DFT results

[r²SCAN+rVV10] Cl2Pu (space group P42/mnm, #136): volume = 30.3 Å³/atom
[rev-vdW-DF2] CNNbO3 (space group Cm, #8): volume = 15.4 Å³/atom
[r²SCAN+rVV10] CaP2Pd2 (space group I4/mmm, #139): density = 6.34 g/cm³, energy above competing phases = -13 meV/atom, cohesive energy = 4.57 eV/atom, states at Fermi level = 0.35 per eV per atom
[GGA-PBE] AcSiBr (space group P-3m1): volume = 32.9 Å³/atom
[r²SCAN] RbPN2 (space group Fd-3m): formation energy = -0.64 eV/atom
[a calculation of effective masses (r²SCAN on HSE06's structure, without spin-orbit coupling)] InGaTeO6 (space group P312): mean hole mass = 5.06 mₑ, density-of-states mass of the electrons = 0.25 mₑ, electron mass in the lightest direction = 0.25 mₑ, electron mass in the heaviest direction = 0.27 mₑ, electrons' distance to the next band at their edge = 4.89 eV, density-of-states mass of the holes = 17.57 mₑ
[r²SCAN+rVV10] K2NiP2 (space group Cmcm, #63): static dielectric constant = 11.2
[r²SCAN] SrGaAsO (space group P63mc): density = 4.97 g/cm³, energy above competing phases = -87 meV/atom, cohesive energy = 4.39 eV/atom
[r²SCAN] SnV3 (space group Pm-3n, #223): spin polarisation of the current, negative for the minority spin = 0.0 %, lowest plasma frequency of any direction = 0.48 eV, highest plasma frequency of any direction = 0.48 eV, resistivity times mean free path = 252.3 10⁻¹⁶ Ω m², resistivity times mean free path, along the best axis = 252.3 10⁻¹⁶ Ω m², resistivity times mean free path, along the worst axis = 252.3 10⁻¹⁶ Ω m²
[r²SCAN] Li3In3Mo2O12 (space group R3): net magnetic moment = 0.00 μB/atom
[r²SCAN] ordered Ta1.5Nb0.5N3 (space group Cmm2, #35): highest zone-centre line's slope with pressure = 3.42 cm⁻¹ per GPa, highest zone-centre line's Grüneisen parameter = 1.53, highest Raman-active line's slope with pressure = 3.42 cm⁻¹ per GPa, least Grüneisen parameter of a zone-centre line above 50 cm⁻¹ = 1.15, bulk modulus under hydrostatic pressure = 349 GPa, highest vibration at Γ, without the longitudinal shift = 778 cm⁻¹
[r²SCAN] BaCuLi2 (space group P-6m2, #187): largest atomic moment = 0.14 μB, magnetisation = 0.01 T, size of the spin polarisation at Fermi level = 19 %, lead of parallel spins over the best other order = 265 meV per magnetic atom
[r²SCAN+rVV10, averaged at 300 K] GeLi3Sb3Te7 (space group R3, #146): mean hole mass = 0.37 mₑ
[r²SCAN] KZnVO4 (space group I-4): static dielectric constant = 7.1
[r²SCAN] AcNiSn (space group Pnma, #62): formation energy = -0.53 eV/atom
[r²SCAN] AuKS2 (space group P4/mbm, #127): net magnetic moment = 0.00 μB/atom